SnZn6Cu6 (Immm, No. 71) by DFT (r2SCAN) => reflectance at 450 nm 73 %, reflectance at 550 nm 77 %, reflectance at 633 nm 80 %, reflectance at 650 nm 81 %
Ag4Sc3Ca (P4/mmm, No. 123) by DFT (r2SCAN) => reflectance at 450 nm 38 %, reflectance at 550 nm 44 %, reflectance at 633 nm 49 %, reflectance at 650 nm 50 %